{"compound": "V₅Al₂C₃", "space_group": "#166", "method": "DFT (r2SCAN)", "wavelength of the dip in R(λ) [nm]": 530, "reflectance at the dip [%]": 44}